Calculated properties

Mg2FeF6 in P42/mnm by r2SCAN+U (remark: the magnetic order is undecided) → net spin moment 0.44 μB/atom
Tc2OsN in P-6m2 by DFT (r2SCAN) → net spin moment 0.00 μB/atom
Dy2O2S in P-3m1 by DFT (r2SCAN) (remark: 4f moments left out) → net spin moment 0.00 μB/atom
Ca3Sc2S5 in R-3m by DFT (r2SCAN) → net spin moment 0.00 μB/atom
SbTe2 in P21/c by r2SCAN+rVV10 → net spin moment 0.00 μB/atom
GeNBr in Pca21 by DFT (r2SCAN) → net spin moment 0.00 μB/atom
Si3P4 in C2/m by DFT (r2SCAN) → net spin moment 0.00 μB/atom
MgMoF6 in R-3 by r2SCAN+U+rVV10 (remark: the magnetic order is undecided) → net spin moment 0.25 μB/atom
TbAlB4 in P6/mmm by DFT (r2SCAN) (remark: 4f moments left out) → net spin moment 0.00 μB/atom
Dy2CuAg in Fm-3m by DFT (PBEsol) (remark: 4f moments left out) → net spin moment 0.00 μB/atom
Hf2SiSe in P63/mmc by DFT (PBEsol) → net spin moment 0.00 μB/atom
SrSnO3 in Cmcm by hybrid DFT (HSE06) → net spin moment 0.00 μB/atom